DFT results

Formula & Space group & Case & Method & Remark & Result \\
\hline
Al2In2P3As & Cm & - & PW91 & - & hole mass (harmonic mean over directions) 0.197 m_e \\
VS2 (vanadium disulfide) & R-3m & atomically thin sheet, 2 monolayers & r2SCAN meta-GGA & - & work function 5.61 eV \\
Al3Cu2Ag & P2/m & (110) facet, 7.1 Å slab & DFT-LDA & doubtful: it includes the strain energy of another functional's geometry & surface energy 0.87 J/m2 \\
ordered KCl0.5Br0.5 & R-3m & substitutional Se on the Cl site (Se_Cl), 14.3% Se-doped & revPBE+D3 & - & net spin moment of the cell 1 μB; largest spin moment on one atom 0.902 μB \\